| compound | method | mass density [g cm⁻³] | energy above the convex hull of competing phases [meV per atom] |
|---|---|---|---|
| inverse trirutile Cr2MoO6 | r2SCAN+U | 5.29 | 12 |